DFT results

We ran r2SCAN+rVV10 on an orthorhombic ZnAg2GeS4(1 2 0) slab (space group Pmn2_1) and found that its γ_surf is 0.40 J m-2.
When monoclinic RuHf15Si16 (space group Cm) is calculated with r2SCAN meta-GGA, the bulk modulus is 156 GPa.
When orthorhombic NbTb3O7 (space group C222_1) is calculated with HSE06 hybrid DFT (remark: 4f levels left out), the calculated min. direct gap is 4.59 eV.
When tetragonal NbGdNaKO5 (space group P4/nmm) is calculated with r2SCAN meta-GGA, the calculated density is 4.96 g/cm^3, the decomposition energy (negative if stable) is -7 meV atom⁻¹ and the atomisation energy per atom is 5.85 eV per atom.
We ran an optimally tuned hybrid with spin-orbit coupling on pyrite-type CdSe2 (space group Pa-3) and found that its calculated energy band gap is 1.69 eV.
When barite-type BaSeO4 is calculated with evGW0 from r2SCAN, the Eg^dir (evGW₀) is 7.95 eV.
We ran r2SCAN meta-GGA on monoclinic CrMgO4 (space group C2/m) and found that its static dielectric constant κ is 7.4.
When α-Tl (no spin) is calculated with r2SCAN+rVV10, the calculated density is 11.69 g/cm^3, the atomisation energy per atom is 2.35 eV per atom and the electronic density of states at the Fermi level N(EF) is 0.393 per eV per atom. As measured, Tl (P63/mmc) has a cohesive energy of 1.88 eV per atom (0 K). As measured, Tl (hexagonal, P63/mmc) has a density of 11.87 g/cm³ (293 K).
We ran r2SCAN meta-GGA on Y8Si11 (space group Imm2) and found that its net magnetization is 0.00 μB per atom.
When orthorhombic Cd2HgSeS2 (space group Cmc2_1) is calculated with r2SCAN+rVV10, the formation energy from the elements is -0.58 eV per atom.
When a cubic BiK3Te3(1 0 0) slab (space group P2_13) is calculated with r2SCAN+rVV10, the γ_surf is 0.28 J m-2.
When rock-salt LaO (space group Fm-3m) is calculated with r2SCAN meta-GGA, the modulus of rigidity (G) is 66 GPa and the Young's modulus of elasticity is 170 GPa.
When tetragonal Co2ThGe2 (space group I4/mmm) is calculated with r2SCAN meta-GGA, the site magnetic moment (max.) is 0.99 μB, the μ0M is 0.25 T, the absolute DOS spin polarization at EF is 7 % and the magnetic energy difference ΔE = E_other − EFM (lowest-energy other order) is 8 meV per magnetic atom.
We ran r2SCAN meta-GGA on CsIn3O5 (space group Pnma) and found that its formation energy from the elements is -1.80 eV per atom.
When a triclinic NaSb5O8(0 0 1) slab (space group P-1) is calculated with r2SCAN meta-GGA (remark: on (001), nearest to O and Sb), the DFT-r2SCAN reaction barrier for H2 dissociation starting from the free molecule and clean surface is 0.753 eV and the DFT-r2SCAN transition-state energy for bond cleavage in H2 is 0.75 eV.
When rhombohedral InBi2Te4 (space group R-3m) is calculated with vdW-DF-cx, the net magnetization is 0.00 μB per atom.
When orthorhombic Zr2CoO5 (space group Cmcm) is calculated with r2SCAN+U, the calculated energy band gap is 3.90 eV.
When monoclinic NiGdO2 (space group C2/m) is calculated with r2SCAN+U, the site magnetic moment (max.) is 6.85 μB, the μ0M is 0.00 T and the magnetic energy difference ΔE = E_other − EFM (lowest-energy other order) is -7 meV per magnetic atom.
We ran r2SCAN+rVV10 on an orthorhombic PtSc2Si(1 1 1) slab (space group Amm2) and found that its γ_surf is 1.48 J m-2.
When rhombohedral AuRe8Ce8Ca7H48 (space group R3m) is calculated with r2SCAN meta-GGA, the calculated density is 6.63 g/cm^3, the decomposition energy (negative if stable) is 7 meV atom⁻¹ and the atomisation energy per atom is 3.65 eV per atom.
When monoclinic Ni15MgSi8O32 (space group C2/m) is calculated with r2SCAN+U, the modulus of rigidity (G) is 111 GPa and the Young's modulus of elasticity is 286 GPa.
We ran r2SCAN meta-GGA on the (30-32) surface of Cu2Si (space group P-62m) and found that its electron work function is 4.65 eV.
We ran r2SCAN meta-GGA on a cubic Hf3Mg(1 1 1) slab (space group Pm-3m) and found that its electron work function is 4.24 eV.
When the (110) surface of Pb2MgTeO6 (space group Fm-3m) is calculated with band alignment (HSE06, as a correction to r2SCAN) (remark: about 1.2 eV less on a face of like energy; the crystal distorts in a learned potential), the HSE06 hole injection barrier from cubic SiC is 0.41 eV and the HSE06 limiting barrier height for carriers from cubic SiC at the most stable facet is 0.41 eV.
When CuAu-ordered Ga2AsP (space group P-4m2) is calculated with r2SCAN+rVV10, the bulk modulus is 82 GPa.
When LaPd2Pt3Si3 (space group Cmcm) (no spin) is calculated with r2SCAN meta-GGA, the mean atomic volume is 17.2 Å³ per atom.
When orthorhombic SnCu2Tl2S4 (space group Ibam) is calculated with r2SCAN+rVV10, the modulus of rigidity (G) is 15 GPa and the Young's modulus of elasticity is 40 GPa.
We ran r2SCAN meta-GGA on the (10-1) surface of Li3Nd2(BO3)3 (space group P21/c) and found that its γ_surf is 1.03 J m-2.
We ran r2SCAN meta-GGA on a neutral S vacancy (VS) in orthorhombic AgSc4S2 (space group Cmcm) (S-rich) and found that its E_form is 4.69 eV.
When tetragonal InCu2BS4 (space group I-4) is calculated with a calculation of effective masses (r2SCAN on HSE06's structure, without spin-orbit coupling), the electron effective mass in the lightest direction is 0.24 m0, the heaviest principal electron mass is 0.26 m0, the electron effective mass for density of states calculations is 0.23 m0, the CB to CB+1 separation ΔE at the CBM k-point is 0.85 eV, the smallest vertical gap to the next band up among states near the conduction band edge is 0.77 eV and the magnitude of the exchange splitting of the conduction band edge is 0.00 eV.
We ran r2SCAN meta-GGA on hexagonal ZrHf5N6 (space group P6_3/mcm) and found that its calculated energy band gap is 0.00 eV.
We ran r2SCAN meta-GGA on orthorhombic Ni4Fe (space group Cmmm) and found that its Wulff-shape surface energy Σγ_hkl A_hkl/ΣA_hkl is 2.36 J m-2, its flatness of the equilibrium crystal habit is 1.02, its crystal elongation from the Wulff construction is 1, its Wadell sphericity of the Wulff polyhedron is 0.93 and its formation energy of a 5 nm nanoparticle is 0.102 eV per atom.